We ran detailed balance with unit sticking on r2SCAN+rVV10//rev-vdW-DF2 on CH₃CH₂CH₂CH₃* on Ir(100) (remark: the same calculation in rev-vdW-DF2 missed its lab check on binding energies) and found that its log10 k_des (s⁻¹) at 200 °C is 8.0, its log10 k_des (s⁻¹) at 300 °C is 9.3 and its log10 k_des (s⁻¹) at 400 °C is 10.2.
We ran r2SCAN on r2SCAN+rVV10 geometries on a C atom (in C9H24N3Zr; bonded to 2 H, N and C; C-N 1.45 Å, C-C 1.53 Å; one of 2 alike) of the adsorbed product of the step Zr(NEtMe)4 → Zr(NEtMe)3* + NEtMe* on bare TiN(100) (coverage 0.86 per nm²) (remark: the product may have lower forms) and found that its initial-state Bader charge of C (no core hole) is 0.42 e and its initial-state C 1s CLS range over like atoms (max − min) is 0.23 eV.
When gaseous PH(NEt2)2 (name: bis(diethylamino)phosphine) is calculated with PBE0-D3(BJ)//ωB97X-D3(BJ) (remark: not checked against measurements), the first vertical ionization energy is 7.51 eV and the adiabatic ionisation energy is 6.87 eV.
We ran ωB97M-V//ωB97X-D3(BJ) (ωB97X-V for some structures) on the reactant complex of the gas-phase reaction Ru(cymene) + Si(OH)3(Si(OH)3) → Ru(Si(OH)3)2(cymene) (triplet; second reactant: a molecular model of an oxygen vacancy, which is an Si-Si bond; surface modeled: silica; cymene: p-cymene) (remark: not checked against measurements) and found that its ΔH(298 K) relative to separated reactants is -90.8 kJ/mol.
When the metal atom (of those within 4 Å) whose 1s level changes most at an O vacancy (charge +2) in indium gallium oxide (amorphous, 1 In per 1 Ga) is calculated with LAK ΔSCF on r2SCAN geometries (remark: not checked against measurements; a learned potential made the glass; without the cell's charged background, about 0.2 eV higher per unit of positive charge; some sites include a lasting rearrangement of the glass), the average Ga 2p chemical shift at 11 gallium sites from the mean gallium binding energy in the defect-free film is 0.11 eV, the Ga 2p BE shift vs. the defect-free film's Ga mean (lowest of 11 Ga sites) is -0.70 eV, the highest gallium 2p binding-energy shift among the 11 sites occupied by gallium, with that element's mean in the defect-free film taken as zero is 0.71 eV, the average Ga 2p binding energy shift of the 5 Ga atoms coordinated by 4 O, with respect to the Ga average in the defect-free film is 0.41 eV and the average Ga 2p binding energy shift of the 6 Ga atoms coordinated by 5 O, with respect to the Ga average in the defect-free film is -0.14 eV.
When Ge–Si bond oxidation in Ge(SiH₃)(OH)₂-SiH₃ (SiGe model cluster) by aqueous HO₂⁻ (reactants plus 2 explicit H2O, etchant conc. 1 M, multistep oxidative route) is calculated with ωB97M-V/C-PCM//B3LYP-D4 (remark: this method missed its lab check; the change with temperature is unreliable; ωB97M-V's barriers for Ge and SiGe are far above those from measured etch rates), the log10 of the reaction rate per bond in 1/s from the Eyring equation at 80 °C with 1 M etchant is 4.0.
We ran HSE06 + a hydrogenic model with r2SCAN's band mass on a silver substitutional on lead (Ag_Pb) in galena (PbS) (remark: spin-orbit coupling matters here, and is left out; less sure for a partly filled d or f shell; this method missed its lab check) and found that its (0/1−) defect level above the top of the valence band is 0.00 eV and its (0/1−) defect level below the bottom of the conduction band is 0.80 eV.
We ran PBEsol on CaO in Fm-3m (in tension along [110], other stresses relaxed) and found that its σ_true at 1% tensile strain is 1.90 GPa, its σ_true at 2.5% tensile strain is 4.59 GPa, its σ_true at 5% tensile strain is 8.65 GPa, its σ_true at 7.5% tensile strain is 12.2 GPa, its σ_true at 10% tensile strain is 15.3 GPa and its σ_true at 12.5% tensile strain is 17.8 GPa.
When the germanium–boron complex (Ge_Al–B_Al) in AlN (charge 0, spin 1/2, about C1 symmetry, nucleus: Al with 4 N at 1.88 to 1.89 Å, 3.18 Å from the atom with the most spin) is calculated with PBEsol on HSE06 geometries (remark: this charge is never the stable one; the isotropic part lacks core polarization), the ²⁷Al isotropic hyperfine coupling constant is 18.6 MHz and the ²⁷Al anisotropic hyperfine constant b (A∥ = a + 2b) is 1.26 MHz.
When the gas-phase dissociative ionization e⁻ + SnH3(hmds) → SnH2(hmds)⁺ + H + 2 e⁻ (hmds: bis(trimethylsilyl)amido) is calculated with r2SCAN-D4//ωB97X-D3(BJ) (remark: not checked against measurements), the thermochemical threshold E_th(0 K) is 9.53 eV.
We ran r2SCAN-D4//ωB97X-D3(BJ) on the gas-phase ion-pair formation e⁻ + Fe(CO)4(NMe3) → Fe(CO)3(NMe3)⁻ + CO⁺ + e⁻ (remark: not checked against measurements; the double hybrid and the other functionals disagree) and found that its thermochemical threshold E_th(0 K) is 14.19 eV.
We ran r2SCAN on a ruthenium substitutional on aluminum (Ru_Al) in AlRh in Pm3̄m (element-rich limits at μ_i = μ_i(pure element) or where a vacancy formation energy reaches zero, other compounds neglected) (remark: not checked against measurements) and found that its Ru impurity formation energy in the Rh-rich limit, referenced to bulk Ru is 1.55 eV and its Ru impurity formation energy in the Al-rich limit, referenced to bulk Ru is 3.34 eV.
We ran LAK with a full core hole on r2SCAN geometries on an O atom (neighbours Ga at 1.84 Å (which has 4 O), Ga at 1.87 Å (5 O), In at 2.19 Å (5 O)) in amorphous In-Ga-Zn-O (In:Ga:Zn = 1:4:1) (pristine structure from quench run 4, 1 eV line broadening, absolute energy scale set by the measured peak of ZnO) (remark: such values missed their lab check; a learned potential made the glass) and found that its leading-edge position of the O K-edge XAS at σ_abs = 0.25 Mb is 532.32 eV, its intensity-weighted mean energy of the O K-edge absorption (528–548 eV) is 538.94 eV, its O K-edge XAS peak position (1st of 4 peaks) is 533.8 eV, its O K-edge NEXAFS peak energy (2nd peak out of 4) is 537.8 eV, its E_peak (O K-edge absorption, peak 3 of 4) is 541.3 eV and its position of the 4th of 4 absorption peaks at the O K edge is 546.0 eV.
We ran r2SCAN with semicore states on a Zn atom (bonded to 4 O at 1.91 to 2.06 Å) in indium zinc oxide (amorphous, 1 In per 2 Zn) (pristine, quenched model 4) (remark: such values missed their lab check; a learned potential made the glass) and found that its ⁶⁷Zn NMR quadrupolar coupling parameter C_Q is 25.0 MHz.
When the etch reaction SnF4(s) + 4 HBr(g) → SnBr4(g) + 4 HF(g) of SnF₄ (bulk) in I4/mmm is calculated with ωB97M-V//r2SCAN+rVV10 (remark: only r2SCAN+rVV10 has a lab check's verdict), the net reaction energy per atom removed is -0.29 eV.
We ran transition-state theory with Eckart tunneling on PBE0-D3(BJ)//ωB97X-D3(BJ) on the gas-phase protolysis Pt(CH3)3Cp + CH3OH → Pt(CH3O)(CH3)3 + CpH (remark: the same calculation in ωB97M-V missed its lab check on rates) and found that its decadic logarithm of the reaction rate constant in cm³ per molecule per second at 100 °C in the high-pressure limit is -28.9, its decadic logarithm of the reaction rate constant in cm³ per molecule per second at 200 °C in the high-pressure limit is -24.9, its decadic logarithm of the reaction rate constant in cm³ per molecule per second at 300 °C in the high-pressure limit is -23.0 and its decadic logarithm of the reaction rate constant in cm³ per molecule per second at 400 °C in the high-pressure limit is -21.7.
We ran HSE06 at r2SCAN's lattice on the lithium–gold complex (Liᵢ–Au_Si) in Si (charge -1, Cs but nearly C3v symmetry, atom: the defect's Li, with 1 Au and 9 Si as neighbours) and found that its Einstein frequency along the stiffest axis (all other atoms fixed, 64-site supercell, single k-point) is 458 1/cm.
When a ZrSSe (S-Zr-Se from the bottom) on PtSe₂ bilayer sliding from AbC AcB to AbC BaC stacking (stacking sequence read from the bottom up, capital letters denote anions, lattice-matched by strain) is calculated with optB86b-vdW (remark: not checked against measurements), the a is 3.709 angstrom, the Δ(V_vac,top − V_vac,bottom) is -108.2 mV and the switchable 2D polarization (half the absolute change in out-of-plane dipole moment per unit area) is 0.479 pC/m.
We ran a collision-limit estimate on PBE0-D3(BJ) on the gas-phase reaction [AlH2Me]2 → 2 AlH2Me (remark: not checked against measurements) and found that its upper bound on log10(k∞/s⁻¹) at 200 °C is 1.8, its upper bound on log10(k∞/s⁻¹) at 300 °C is 4.8 and its upper bound on log10(k∞/s⁻¹) at 400 °C is 6.8.
When the etch step (*O)SiF3 + ClF3(g) → *OClF2 + SiF4(g) (ClF3 breaking the last Si-O back bond; once the site has reacted with 2 HF) on α-cristobalite SiO2(101) with 4.9 F per nm² (1.63 nm² cell) is calculated with r2SCAN+rVV10 (remark: not checked against measurements), the adsorption energy ΔE_ads of the unreacted species (more negative = more strongly bound) is -0.51 eV and the ΔE_rxn (separated reactants → separated products, best site found) is -0.67 eV.
We ran r2SCAN+rVV10 on the band of the Ga-C stretch of CH3 bonded to Ga (one mode per cell) at the reacting site after the step O-GaMe2* + H2O → O-GaMe(OH)* + CH4 (earlier: GaMe3 binds at O-H and loses Me as CH4) on amorphous InGaZnO₄ slab bearing 6.9 OH per square nanometer of surface (1.2 nm² surface cell) (remark: such values missed their lab check in r2SCAN+rVV10; one small patch, and a learned potential made the glass; the product may have lower forms) and found that its harmonic vibrational frequency is 602 1/cm and its ω_harm (D in place of H) is 559 1/cm.
When the product complex (PC) for the ligand exchange TaH₂Cl₃(g) + AlH₃(g) → TaH₃Cl₂(g) + AlH₂Cl(g) (total electron spin 0) is calculated with PW6B95-D3(BJ)//ωB97X-D3(BJ) (remark: not checked against measurements), the ΔH(298 K) relative to separated reactants is -168.8 kJ/mol.
We ran r2SCAN on H interstitial in amorphous In-Mg-O (In:Mg = 5:1) (average of O sites with first-shell composition In2Mg2) (remark: a learned potential made the glass; not checked against measurements) and found that its energy relative to the mean O site, charge state +1 is -0.19 eV.
When a Ga atom (neighbours O at 1.85, 1.86, 1.89 and 1.92 Å; nearest metal Ga at 2.80 Å; 3.62 Å from the defect) at interstitial H (charge +1; as a hydroxyl; nearest metals Ga at 2.3 Å, Ga at 2.3 Å, Ga at 2.5 Å, Ga at 2.5 Å and Ga at 3.1 Å) in amorphous Ga2O3 is calculated with HSE06 on r2SCAN geometries (remark: such values missed their lab check; a learned potential made the glass), the ⁷¹Ga QCC (C_Q) is -23.0 MHz and the electric-field-gradient (EFG) asymmetry η is 0.13.
When the fifth transition state in the aqueous cleavage of the Si-Si bond of SiH(NH2)2-SiH3 (a cluster model of silicon-rich nitride) by HF (3 further explicit waters, etchant at 1 mol/L, associative path; at this point: H transfer) is calculated with B3LYP-D4/C-PCM, the Si–Si_LG distance (LG: leaving group) is 4.286 angstrom and the imaginary frequency (absolute value) is 1022 1/cm.
We ran HSE06 on a copper substitutional on yttrium (Cu_Y) in cubic O₃Y₂ (charge -1, spin 1/2, on the Y site with 6 O at a mean 2.28 Å, about C1 symmetry, nucleus: Y with 6 O at 2.24 to 2.32 Å, 3.29 Å from the atom with the most spin) (remark: hardly checked against measurements for such a metal; the isotropic part lacks core polarization) and found that its ⁸⁹Y HFC principal value (smallest in magnitude) is 0.92 MHz, its intermediate-magnitude principal component of A(⁸⁹Y) is 1.19 MHz and its largest-magnitude principal component of A(⁸⁹Y) is 1.42 MHz.
When a freestanding nanowire (growth direction [100], diameter 1.5 nm) of Al₃Os₂ in I4/mmm (40-atom Al₂₄Os₁₆ repeat unit) is calculated with PBEsol on rescaled r2SCAN geometries (remark: functionals differ widely on its moments; its moments gain little, and may vanish with more k-points), the max. site magnetic moment is 0.00 Bohr magnetons.
We ran RPBE-D3//r2SCAN+rVV10 on ClF3 adsorbed on a free monolayer of WSe2 (coverage 0.66 per nm², intact) (remark: not checked against measurements) and found that its ΔE_ads (negative means binding) is -0.44 eV.
When the etch step *Al + *OH + HI(g) → *Al-I + H2O(g) (HI turning OH into H2O) on a-Al₂O₃ surface, OH coverage 7.2 nm⁻² (1.11 nm² supercell) is calculated with r2SCAN+rVV10 (remark: one patch of a glass that a learned potential made; the surface is metastable, as it has a lower form), the ΔZPE_ads (before reaction) is 0.05 eV.
When the gallium–boron complex (Ga_Si–B_C) in 4H-CSi in P6₃mc (4H polytype, charge -1, spin 1/2, on the hexagonal site of Si and the quasi-cubic site of C, about Cs symmetry, nucleus: C with 4 Si at 1.87 to 1.90 Å, 2.99 Å from the atom with the most spin, mean of 2 alike) is calculated with HSE06, the ¹³C hyperfine A-tensor eigenvalue closest to zero is 10.1 MHz, the principal ¹³C hyperfine coupling constant of intermediate magnitude is 10.4 MHz, the A(¹³C) principal value (largest in magnitude) is 26.6 MHz and the core polarisation term of the ¹³C isotropic HFCC is -5.88 MHz.
When H elimination from adsorbed cyclo[CH₂CH₂CH₂CH₂CH₂CH₂] to cyclo[CH₂CH₂CH₂CH₂CH₂CH]* and H* on the tetragonal MoSi₂(110) surface terminated by both Mo and Si is calculated with rev-vdW-DF2 (remark: this method missed its lab check), the activation energy (E_a) relative to the adsorbed reactant state is 1.04 eV and the apparent activation barrier, referenced to the gas-phase reactant is 0.38 eV.
We ran HSE06 on r2SCAN geometries on an O atom (bonded to 3 In and 1 Ga; 2.42 Å from the defect) at an O vacancy holding two H (charge 0; as two H on metals; the missing O was bonded to 1 In and 2 Zn; nearest metals Zn at 2.0 Å, In at 2.0 Å, Zn at 2.3 Å, In at 3.2 Å and Ga at 3.5 Å) in amorphous In-Ga-Zn-O (In:Ga:Zn = 3:1:2) (remark: such values missed their lab check; a learned potential made the glass) and found that its ¹⁷O NMR quadrupolar coupling parameter C_Q is -3.64 MHz.